First-principles data

formula	system	theory	remark	result
surface decomposition of Ir(CH2CHCH2)* to Ir* + CH2CHCH2* over Ir(100)	-	rev-vdW-DF2	this method missed its lab check; an earlier saddle may be higher	activation energy from the adsorbed reactant 0.48 eV
dissociation of adsorbed NH3 to adsorbed NH2 and H on Mo(110) with 2.3 preadsorbed acetylacetonate ligands per nm²	1.75 nm² cell, acac: acetylacetonate	rev-vdW-DF2	this method missed its lab check on clean surfaces' barriers; the layer has a lower arrangement that the search missed	activation energy from the adsorbed reactant 0.81 eV
the reaction CHCCH* → CHC* + CH* on Rh(100)	-	r2SCAN+rVV10//rev-vdW-DF2	the same calculation in rev-vdW-DF2 missed its lab check	activation energy from the adsorbed reactant 0.86 eV
reaction NH3* → NH2* + H* on Ru(0001) precovered with 1.3 COD per nm²	1.59 nm² cell, cod: 1,5-cyclooctadiene	rev-vdW-DF2	this method missed its lab check on clean surfaces' barriers	activation energy from the adsorbed reactant 1.20 eV; reverse barrier height, E_b,rev, from products at infinite separation on the surface 1.45 eV
reaction Cu(acac)2* → Cu(CH3C(O)CHC(CH2)O)(acac)* + H* on Al/Cu-terminated θ-CuAl2(101)	acac: acetylacetonate	rev-vdW-DF2	this method missed its lab check; it probably has a faster way to split	activation energy from the adsorbed reactant 0.77 eV; TS energy vs. gas-phase reactant -3.71 eV